Compound & Space group & System & Theory & Remark & Result \\
\hline
monoclinic HfO$_2$ & - & hydrogen–oxygen defect pair (H$_\text{i}$–O$_\text{i}$), charge state -1 & r²SCAN & such values missed their lab check, which had only other elements; the frozen core may make Hf's shifts 10 to 20% too large & initial-state Hf 4f core-level shift (CLS, binding-energy scale) from the perfect lattice for one atom in the shell 2.4 Å from the defect center, ranked 3rd of the shell's 3 site classes by decreasing value -0.28 eV; hafnium 4f initial-state chemical shift in binding energy, referenced to the perfect lattice, for the atom with the 2nd highest value among 3 distinct kinds lying 2.4 Å from the centre of the defect -0.14 eV; initial-state Hf 4f core-level binding-energy shift relative to the perfect crystal (single atom 2.4 Å from the defect center, highest value among 3 inequivalent sites at that distance) 0.16 eV; average change in hafnium 4f binding energy from its perfect-crystal value for 2 atoms 2.9 Å from the defect center (initial-state approximation) -0.18 eV; initial-state Hf 4f core-level shift ΔE$_B$ with respect to the perfect crystal for the atom at 3.1 Å from the defect centre -0.28 eV \\
ordered Hf$_{0.5}$Zr$_{0.5}$O$_2$ & Pc, no. 7 & gold substituting for hafnium (AuHf), polar orthorhombic phase, alternating Hf/Zr (001) layers, charge state -1 & r²SCAN & such values missed their lab check, which had only other elements; the frozen core may make Hf's shifts 10 to 20% too large & initial-state Hf 4f BE shift vs. pristine bulk (one atom at 3.6 Å from the defect center, lower-valued of 2 distinct environments there) -0.22 eV; initial-state Hf 4f core-level shift (CLS, binding-energy scale) from pristine bulk for one atom in the shell 3.6 Å from the defect center, higher in value of the shell's 2 site classes 0.00 eV; initial-state Hf 4f core-level shift ΔE$_B$ with respect to the perfect crystal for the atom at 3.7 Å from the defect centre -0.32 eV; initial-state Hf 4f core-level shift ΔE$_B$ with respect to the perfect crystal for the atom at 4.8 Å from the defect centre -0.08 eV \\
zircon-type HfSiO$_4$ & - & boron substituting for silicon (BSi), charge state -1 & r²SCAN & such values missed their lab check, which had only other elements; the frozen core may make Hf's shifts 10 to 20% too large & average change in hafnium 4f binding energy from its perfect-crystal value for 2 atoms 2.8 Å from the defect center (initial-state approximation) -0.46 eV; average change in hafnium 4f binding energy from its perfect-crystal value for 4 atoms 3.5 Å from the defect center (initial-state approximation) -0.27 eV \\